Formula  System  Functional  Remark  Result
2-atom Rh cluster on clean Si(100), p(2×2) asymmetric-dimer reconstruction  lowest form found, including any reaction with the surface  r²SCAN+rVV10  it reacts with the surface, and a lower structure may well be missing  shortest Rh-Rh distance within the cluster 3.13 Å; shortest distance to a surface Si atom 2.18 Å; net Hirshfeld spin moment on the cluster 0.0 μB; adhesion energy against the free cluster frozen in this shape (positive if bound) 9.73 eV
3-atom Rh cluster on chlorinated monoclinic HfO2(-111), with 2.3 terminal Cl and 6.9 bridging Cl per nm²  lowest form found, including any reaction with the surface  r²SCAN+rVV10  an atom lies within the surface; it reacts with the surface, and a lower structure may well be missing  shortest Rh-Rh distance within the cluster 2.52 Å; shortest distance to a surface O atom 2.09 Å; net Bader charge on the cluster 0.12 e; net Hirshfeld spin moment on the cluster 0.9 μB; adhesion energy against the free cluster frozen in this shape (positive if bound) 7.23 eV
Rh_2 cluster on the clean NiAl(110) surface  lowest heaped or upright form  r²SCAN+rVV10  -  shortest Rh-Rh distance within the cluster 2.37 Å; shortest distance to a surface Ni atom 2.34 Å; net Bader charge on the cluster -1.10 e; net Hirshfeld spin moment on the cluster 2.4 μB; adhesion energy against the free cluster frozen in this shape (positive if bound) 4.33 eV
Rh_3 cluster on uncovered β-Si3N4(0001)  lowest flat-lying form  r²SCAN+rVV10  the surface is metastable, as it has a lower form  shortest Rh-Rh distance within the cluster 2.66 Å; shortest distance to a surface N atom 1.98 Å; net Bader charge on the cluster -0.38 e; net Hirshfeld spin moment on the cluster 2.7 μB; adhesion energy against the free cluster frozen in this shape (positive if bound) 10.99 eV
Rh_3 on a bare (110)-oriented rutile TiO2 substrate  lowest flat-lying form  r²SCAN+rVV10  depends on the slab's thickness  shortest Rh-Rh distance within the cluster 2.45 Å; shortest distance to a surface O atom 2.05 Å; net Bader charge on the cluster 0.59 e; net Hirshfeld spin moment on the cluster 2.8 μB; adhesion energy against the free cluster frozen in this shape (positive if bound) 4.90 eV
5-atom Rh nucleus on a W(110) substrate  lowest flat-lying form  r²SCAN+rVV10  -  shortest Rh-Rh distance within the cluster 2.79 Å; shortest distance to a surface W atom 2.44 Å; net Bader charge on the cluster -3.12 e; net Hirshfeld spin moment on the cluster 0.0 μB; adhesion energy against the free cluster frozen in this shape (positive if bound) 26.62 eV
rhodium cluster (n = 5) on a bare TaN(100) substrate in the distorted cubic phase  lowest flat-lying form  PBEsol  a soft, vacancy-free slab, unlike the real crystal  shortest Rh-Rh distance within the cluster 2.59 Å; shortest distance to a surface N atom 2.03 Å; net Bader charge on the cluster -1.72 e; net Hirshfeld spin moment on the cluster 0.0 μB; adhesion energy against the free cluster frozen in this shape (positive if bound) 15.13 eV
Rh_6 on single-layer MoS2  lowest heaped or upright form  r²SCAN+rVV10  -  shortest Rh-Rh distance within the cluster 2.36 Å; shortest distance to a surface S atom 2.17 Å; net Bader charge on the cluster 0.69 e; net Hirshfeld spin moment on the cluster 5.3 μB; adhesion energy against the free cluster frozen in this shape (positive if bound) 8.18 eV
a 4-atom Rh cluster on monolayer h-BN  lowest heaped or upright form  r²SCAN+rVV10  -  shortest Rh-Rh distance within the cluster 2.42 Å; shortest distance to a surface N atom 2.20 Å; net Bader charge on the cluster 0.15 e; net Hirshfeld spin moment on the cluster 2.0 μB; adhesion energy against the free cluster frozen in this shape (positive if bound) 1.98 eV